DFT results

Task: estimate the DFT-HSE06 result for Pb3SnS4 (space group C2/c).
Answer: E − E(C2/m order, 42% unlike pairs) -0.053 meV per atom